Calculated properties

formula, case, functional, remark, molecular adsorption energy (negative if bound) [eV]
a-SiO2 with a surface OH coverage of 4.1 per nm², "HfCl4 adsorbed on a full inhibitor layer of methanesulfonic acid (bound by MeSO3H + OH* → CH3SO3* + H2O; 3.4 per nm²), less one molecule per cell,, supercell area of 1.45 nm²", r²SCAN+rVV10, not checked against measurements; one patch of a glass that a learned potential made; the slab has a lower form, -1.24
amorphous Si3N4 surface with 4.3 NH2 nm⁻² and 4.3 NH nm⁻², "tricarbonyl(trimethylenemethane)ruthenium adsorbed on a full inhibitor layer of benzenethiol (bound by PhSH + NH2* → C6H5S* + NH3; 3.4 per nm²), supercell area of 1.16 nm²", rev-vdW-DF2//r²SCAN+rVV10, not checked against measurements; one patch of a glass that a learned potential made; the slab has a lower form, -0.42
clean Pt(111), "acetylacetone (enol) adsorbed, supercell area of 1.07 nm²", r²SCAN+rVV10, its electronic state is in doubt, -1.52
bare Ru(0001), "tricarbonyl(trimethylenemethane)ruthenium adsorbed on a full inhibitor layer of isopropanol (bound by iPrOH → C3H7O* + ½ H2; 3.8 per nm²), 1.57 nm² cell", optB88-vdW//r²SCAN+rVV10, not checked against measurements; it binds more strongly between the inhibitors, -0.59